First-principles data

* CCl3F3Sn (C2/m): B3PW91 computed minimum direct band gap 5.585 eV
* NaSbO3 (Cmcm), +2% uniaxial strain along [010], other dimensions held: DFT (PBEsol) computed minimum direct band gap 0.833 eV [observed: unstrained NaSbO3 (ilmenite, R-3): band gap = 3.6 eV]
* trigonal Cd5ZnSSe5 (P3m1, trigonal), (0001) in-plane biaxial strain of -3%: HSE06 hybrid DFT computed minimum direct band gap 1.447 eV, direction-averaged hole mass mh (harmonic mean) 0.340 mₑ, mean in-plane stress (negative in compression) -2.731 GPa
* monoclinic Ag2CaSiSSe3 (Cm, monoclinic): HSE06 hybrid DFT computed minimum direct band gap 2.538 eV, direction-averaged hole mass mh (harmonic mean) 0.590 mₑ
* monoclinic K2TeBr4I2 (C2/m, monoclinic), (010) in-plane biaxial strain of -3%: HSE06 hybrid DFT computed minimum direct band gap 2.711 eV, direction-averaged hole mass mh (harmonic mean) 1.173 mₑ, energy relative to the unstrained structure 2.945 meV atom⁻¹, mean in-plane stress (negative in compression) -0.480 GPa
* triclinic C18H16N4O2 (P-1, triclinic), under 4 GPa: HSE06+D3(BJ) computed minimum direct band gap 2.371 eV
* trigonal Cd3Zn3Se5Te (P3m1, trigonal): M05-2X computed minimum direct band gap 3.777 eV
* CdIn2GeAs4 (I-42m): r2SCAN meta-GGA (remark: doubtful: the gap is so narrow that the bands may be crossed or inverted) computed minimum direct band gap 0.072 eV
* monoclinic C10H6Ga2F4N4 (C2/m, monoclinic): HSE06+D3 computed minimum direct band gap 4.928 eV
* Se2S (P1): HSE06+D3 computed minimum direct band gap 2.491 eV
* monoclinic C2H8MgN2O4Te2 (P21/c, monoclinic), under 8 GPa: HSE06 hybrid DFT computed minimum direct band gap 3.002 eV
* orthorhombic C2Cl4N3P (Cmcm, orthorhombic), under 1.5 GPa: GW (G0W0 from PBEsol) computed minimum direct band gap 5.760 eV
* cubic PbCa3O4 (Pm-3m, cubic): WC computed minimum direct band gap 0.879 eV
* rhombohedral NaNCO (R3m, rhombohedral), under 12 GPa: HSE06@PBE computed minimum direct band gap 6.364 eV
* monoclinic CsH3Cd2S2O10 (C2/m, monoclinic), constrained to the CsH3Cu2S2O10 lattice: r²SCANh computed minimum direct band gap 5.069 eV
* hexagonal Na3Ba3As2Bi (P-62m, hexagonal): DFT (PBEsol) computed minimum direct band gap 0.709 eV
* monoclinic InAl3STe5 (Cm, monoclinic), under 3 GPa: vdW-DF-cx computed minimum direct band gap 0.515 eV
* orthorhombic Zn3HgSe2Te2 (Amm2, orthorhombic): sX-LDA computed minimum direct band gap 1.045 eV, median optical transition energy 4.977 eV
* Zn4SeTe2S (Cm), +0.8% uniaxial strain along [001]: HSE06 hybrid DFT computed minimum direct band gap 1.799 eV, direction-averaged hole mass mh (harmonic mean) 0.345 mₑ, energy relative to the unstrained structure 0.309 meV atom⁻¹, σ_uniaxial (tensile > 0) 0.565 GPa
* La2Sn2O7 (Fd-3m), +1.5% uniaxial strain along [110]: DFT (PBEsol) computed minimum direct band gap 2.723 eV [observed: unstrained La2Sn2O7 (pyrochlore, Fd-3m): band gap = 4.3 eV]
* monoclinic Tl2Rb2TeSe (C2/c, monoclinic): HSE06 hybrid DFT computed minimum direct band gap 1.274 eV
* trigonal TiSn2S4Se2 (P-3m1, trigonal), constrained to the HfSn2S4Se2 lattice: TM computed minimum direct band gap 0.628 eV
* tetragonal GeSe2 (I-42d, tetragonal), constrained to the GeS2 lattice: GW (G0W0 from PBEsol) computed minimum direct band gap 1.752 eV [observed: unstrained GeSe2 (P21/c): band gap = 2.5 eV (crystalline)]
* orthorhombic Ba3ZrTi2O9 (Cmmm, orthorhombic), under 6 GPa: GW (G0W0 from HSE06) computed minimum direct band gap 4.061 eV
* triclinic AlSe2 (P-1, triclinic): HSE06+D3 computed minimum direct band gap 1.901 eV, GH 10.00 GPa, polycrystalline Young's modulus (Hill) 24.73 GPa, ν_VRH 0.236
* orthorhombic In4GaScSb6 (Pmm2, orthorhombic): HSE06 hybrid DFT computed minimum direct band gap 0.786 eV
* monoclinic Hg2SO4 (P2/c, monoclinic), (001) plane strained biaxially by +2.4%, remaining dimensions unchanged: r²SCAN+D3(BJ) computed minimum direct band gap 2.890 eV
* tetragonal LuSb2O4Cl (P4/mmm, tetragonal): HSE12 computed minimum direct band gap 2.704 eV
* Mg4ZnHgAs4 (P3m1), -1.5% uniaxial strain along [0001]: HSE06 hybrid DFT computed minimum direct band gap 0.896 eV, median optical transition energy 4.024 eV, energy relative to the unstrained structure 1.356 meV atom⁻¹, σ_uniaxial (tensile > 0) -1.417 GPa
* monoclinic Al2TeSe4 (C2/m, monoclinic): HSE06+D3 computed minimum direct band gap 2.335 eV, direction-averaged hole mass mh (harmonic mean) 0.716 mₑ
* tetragonal MgCu2SiTe4 (I-42m, tetragonal): r2SCAN meta-GGA computed minimum direct band gap 1.069 eV
* orthorhombic LiAlSn2O6 (Pmm2, orthorhombic): r2SCAN meta-GGA computed minimum direct band gap 1.365 eV